Calculated properties

Within r2SCAN+rVV10, a free-standing (111) film of 5 cation layers cut from non-polar orthorhombic (Pbcn) HfO2 (indexed on a 4.9 × 5.7 × 5.2 Å cell, with 2 H2O taken up on each face per 48 Å² cell) (remark: this method missed its lab check) is found to have a surface energy σ (mean of both faces, relative to the crystal and free H2O at 0 K) of 0.37 J/m² and an integral adsorption energy per H2O, starting from the uncovered film (negative for exothermic uptake) of -2.014 eV.
a substrate-free Hf0.5Zr0.5O2 film 6 cation layers thick, cut parallel to the (100) plane of the monoclinic P21/c crystal (Hf/Zr alternating plane by plane, coverage of 2 added O (as peroxide) per 27 Å² on each face) was studied in one-shot HSE06 on r2SCAN+rVV10 orbitals and geometries (remark: not checked against measurements), where its surface energy σ (mean of both faces, relative to the crystal and free O2 at 0 K) equals 2.19 J/m², its total energy referenced to the bulk monoclinic (P21/c) crystal and isolated O2 molecules at T = 0 K equals 625.4 meV per cation, its oxygen adsorption energy E_ads per adatom in the peroxo configuration, with respect to the clean film and O2 (exothermic if negative) equals 0.405 eV and its change in ionization potential relative to the bare film (from the bulk VBM, averaged over both surfaces) equals 1.38 eV.
Within one-shot HSE06 on r2SCAN+rVV10 orbitals and geometries, a free-standing (010) slab of polar orthorhombic (Pca21) ZrO2 with 6 cation layers (c-axis polarization, 1 NH3 added to each side of the slab, in-plane cell area 27 Å²) (remark: not checked against measurements) is found to have a surface energy σ (mean of both faces, relative to the crystal and free NH3 at 0 K) of 0.98 J/m², a total energy referenced to the bulk monoclinic (P21/c) crystal and isolated NH3 molecules at T = 0 K of 336.1 meV per cation, a bulk energy of the parent phase with respect to monoclinic P21/c bulk of 62.4 meV per cation and an integral adsorption energy per NH3, starting from the uncovered film (negative for exothermic uptake) of -1.283 eV.
a freestanding (100)-oriented brookite (Pbca) TiO2 film 6 cation layers thick ((a, b, c) = (9.2, 5.4, 5.1) Å for indexing, 2:1 Cl-for-O exchange on both faces, 1 O replaced per face per 28 Å² cell) was studied in HSE06 on r2SCAN+rVV10 geometries (remark: not checked against measurements), where its surface energy σ (mean of both faces, relative to the crystal and free HCl and H2O at 0 K) equals 0.71 J/m², its substitution energy per O replaced with 2 Cl, relative to the clean slab, with HCl as reactant and H2O as by-product (negative if exothermic) equals -0.478 eV, its absolute value of the vacuum-level discontinuity across the film equals 0.00 eV and its change in ionization potential relative to the bare film (from the bulk VBM, averaged over both surfaces) equals 0.60 eV.